First-principles data

WCu5 (R32)
functional: SevenNet-0 (machine-learned potential)
remark: without LO-TO splitting
ω_max(Γ): 232 1/cm